First-principles data

SevenNet-0 (machine-learned potential) gives YbPd4Pt (Cmmm) (remark: doubtful: the cell and its end members may not have kept one structure) an energy of mixing from YbPt5 and YbPd5 in the P6/mmm structure of -7.996 meV/atom.